Simulation summary

Formula	Method	on-terrace diffusion activation energy E_a [eV]	Energy barrier for descending a step [eV]
Pd(100) surface at 325 K under an incident Pd flux of 0.003 ML/s	GGA-PBE	0.730	0.856